Calculations on Mo(acac)3* → Mo(CH$_3$C(O)CC(CH$_3$)O)(acac)2* + H* on Si-modified Mo(110) (Si coverage 11.4 nm⁻²) (1.75 nm² cell, acac: acetylacetonate) with RPBE//rev-vdW-DF2 yield an energy of the transition state relative to the gas-phase reactant of 1.75 eV. Calculations on the reaction Ru(Me-amd)2(CO)2* → Ru(CH3NC(CH3)NCH2)(Me-amd)(CO)2* + H* on Ru(10-15) precovered with 10.6 B per nm² (1.69 nm² cell, Me-amd: N,N'-dimethylacetamidinate) with r2SCAN+rVV10//rev-vdW-DF2 (remark: the same calculation in rev-vdW-DF2 missed its lab check on clean surfaces' barriers; the barrier may be far too high, as the path may not begin at the reactant's lowest pose; the surface itself rearranges; the search may have missed a lower arrangement of the layer) yield an energy of the transition state relative to the gas-phase reactant of -3.01 eV.